DFT results

(110) low-cristobalite aluminum phosphate surface, 10.2 Å thin film by PBEsol → calculated minimum direct band gap 5.183 eV
CsAcS2 (R-3m), substitutional P on the S site, 1-in-14 replacement by TASK → calculated largest energy gap near the Fermi level 2.409 eV, calculated energy separation between the highest filled and lowest empty states 0.885 eV
Y4Ru3Rh (P4/mmm), substitutional Ag on the Ru site (site 2 of 3), 1-in-12 replacement by r2SCAN → substitution energy -0.51 eV
CaLa2SnN (P2/m), substitutional P on the N site, 1-in-6 replacement by r2SCAN+D3(BJ)-ATM → substitution energy 1.36 eV
SrRhGeSi2 (I4mm) by AM05 → electronic density of states near the Fermi level (within about 0.4 eV) 0.378 states/eV per atom
LiNbO3-type zinc metastannate (R3c), substitutional Pd on the Zn site, 1-in-8 replacement by HSE06 (remark: doubtful: it includes the strain energy of another functional's geometry) → substitution energy 3.20 eV
CsCl-type PdIn, substitutional Cr on the Pd site, 1-in-16 replacement by PBEsol → electronic density of states near the Fermi level (within about 0.4 eV) 0.389 states/eV per atom, spin polarization near the Fermi level -6.64 %, highest spin magnetic moment among all atomic sites 3.436 μ_B
(10-10) Sc2ZrAl6 surface (P6/mmm), 13.3 Å thin film by PBEsol → specific surface energy 1.40 J m-2
Y4CuZn2Ga (R-3m), substitutional Mg on the Zn site, 1-in-8 replacement by optPBE-vdW (remark: doubtful: it includes the strain energy of another functional's geometry) → substitution energy 0.70 eV
A15 Nb3Te, substitutional Re on the Nb site, 1-in-24 replacement by HSE06 → electronic density of states near the Fermi level (within about 0.4 eV) 0.433 states/eV per atom
ZnTa2SO5 (Amm2), pair in the close arrangement by HSE06 → shortest S···S pair distance d_min 2.960 angstrom
(110) ZnGa4Al5 surface (P2/m), 6.1 Å thin film by HSE06 (remark: doubtful: it includes the strain energy of another functional's geometry) → specific surface energy 0.70 J m-2
RbBrF2 (P63/mmc) by HSE06 → calculated largest energy gap near the Fermi level 4.596 eV, calculated energy separation between the highest filled and lowest empty states 4.596 eV
YFeSi (P4/nmm), (100) surface, 8.0 Å film by AM05 → magnetization M 0.20 μ_B/atom
(100) scandium niobate surface (C2/m), 12.3 Å thin film by PBEsol → CBM depth below vacuum 4.54 eV
AgAsO3 (C2/m) by TASK → calculated minimum direct band gap 1.315 eV
Ti3Te (Pm-3n), neutral Te antisite on the Ti site, supercell of 32 atoms, under titanium-rich conditions by HSE06 (remark: doubtful: it includes the strain energy of another functional's geometry) → defect formation enthalpy ΔH_f 1.32 eV
CrPd6Sn (P4/mmm), neutral Pd vacancy (next to 8 Pd and 4 Sn), 32-atom cell by PBEsol+DMFT → max. long-lived d moment (PM state) 4.282 μ_B, largest instantaneous d-electron local moment 4.381 μ_B
Cs2SCl4Br2 (I4/mmm), (101) surface, 11.9 Å film by PBEsol → CBM depth below vacuum 4.04 eV
InGaPSb (Cm) by PET-MAD-S 1.6+D3(BJ) (machine-learned potential) → mean atomic volume 26.7 Å³ per atom
(10-10) Cd5ZnS2Se4 surface (P31m), 12.6 Å thin film by r2SCAN → calculated minimum direct band gap 1.877 eV
ordered NbAs0.375P0.625 (Pmm2) by r2SCAN → formation enthalpy -0.98 eV/atom
YCoGe (P4/nmm), neutral Co antisite on the Y site, 24 atoms per supercell, pure elements as reference by r2SCAN → defect formation enthalpy ΔH_f 2.51 eV
(100) Cd4FeOSe4 surface (I-4), 9.1 Å thin film by r2SCAN+rVV10 → magnetization M 0.40 μ_B/atom
Ag3Sn, (100)-oriented film, ~9 Å slab cut parallel to {11-20} of the hexagonal parent structure, with Au occupying the outermost Ag sites by HSE06 (remark: doubtful) → electronic density of states near the Fermi level (within about 0.2 eV) 0.377 states/eV per atom
(11-20) ordered HfAs0.5P0.5 surface (R3m), 7.3 Å thin film by r2SCAN+SOC → calculated electronic band gap 0.00 eV
Hf2TaS4Se2 (P-3m1), Cl substituting for S (site 2 of 2), 1 in 16 by TM (remark: doubtful: it includes the strain energy of another functional's geometry) → substitution energy -0.04 eV
(100) CaNi4Sb2 surface (P4_2/mnm), 3.8 Å thin film by LDA → electronic density of states near the Fermi level (within about 0.2 eV) 1.368 states/eV per atom
alpha-quartz GeO2 (P3121), (10-11) surface, 6.9 Å film by r2SCAN+D3(BJ) → CBM depth below vacuum 5.70 eV
(010) Ge3SSeTe surface (Cm), 4.0 Å thin film by LDA → E_vac − E_VBM 5.09 eV
(001) Pt5Ni4 surface (C2/m), 7.6 Å thin film by r2SCAN → electronic density of states near the Fermi level (within about 0.2 eV) 1.016 states/eV per atom, spin polarization near the Fermi level -43.87 %, highest spin magnetic moment among all atomic sites 1.048 μ_B
Sc6InN7 (I4/mmm), substitutional C on the N site (site 3 of 4), 14.3% C doping by CAM-B3LYP (remark: doubtful: the moment doesn't fit the electron count, so bands are partly filled on this k-mesh) → calculated energy separation between the highest filled and lowest empty states 0.000 eV, net spin magnetisation per cell 0.750 μ_B, highest spin magnetic moment among all atomic sites 0.222 μ_B